r2SCAN ΔSCF on r2SCAN+rVV10 geometries run on Ru(0001), with a quarter layer of O in hcp hollows (2×2), C atom (bonded to H, C and N; C-C 1.36 Å, C-N 1.37 Å) of intact adsorbed imidazole, coverage 0.99 per nm² (remark: not checked against measurements) finished: initial-state part of the C 1s shift (relative to C bonded to H, C and N in gaseous imidazole, 1.37 and 1.37 Å from its heavy neighbours, after adding the adsorbate-free surface's work function) = 1.85 eV
r2SCAN ΔSCF on r2SCAN+rVV10 geometries run on pristine TiN(100), C atom (bonded to 2 H and 2 C; one of 2 alike) of intact adsorbed BuSH, coverage 0.86 per nm² (remark: not checked against measurements) finished: initial-state part of the C 1s shift (relative to C bonded to 2 H and 2 C in gaseous BuSH, 1.52 and 1.53 Å from its heavy neighbours, after adding the adsorbate-free surface's work function) = 0.36 eV
r2SCAN ΔSCF on r2SCAN+rVV10 geometries run on adsorbate-free Ir (111) facet, C atom (in C14H17Ru; bonded to H, 2 C and Ru; one of 7 alike) of the adsorbed product of the step Ru(EtCp)2 → C14H17Ru* + H* (Ru(EtCp)2 dissociates at a C-H bond of an ethyl's CH3), coverage 0.98 per nm² (remark: not checked against measurements; the product may have lower forms) finished: initial-state part of the C 1s shift (relative to C bonded to H, 2 C and Ru in gaseous Ru(EtCp)2, 1.43, 1.43 and 2.18 Å from its heavy neighbours, after adding the adsorbate-free surface's work function) = 1.98 eV
r2SCAN ΔSCF on r2SCAN+rVV10 geometries run on bare Cu(111), C atom (bonded to H, C and N; 4.3 Å above the adsorbate-free surface's top heavy atom) of intact adsorbed imidazole, coverage 1.14 per nm² (remark: not checked against measurements) finished: initial-state part of the C 1s shift (relative to C bonded to H, C and N in gaseous imidazole, 1.37 and 1.37 Å from its heavy neighbours, after adding the adsorbate-free surface's work function) = 2.07 eV
r2SCAN ΔSCF on r2SCAN+rVV10 geometries run on bare α-Al2O3(0001), C atom (in CF; bonded to F, and to O and Al of the surface) of reacted CF2 (split into CF (on Al and O) and F (on Al)), coverage 0.73 per nm² (remark: not checked against measurements; other products may be lower) finished: C 1s BE shift, initial-state part (reference: C bonded to 2 F in gas-phase CF2) = -0.96 eV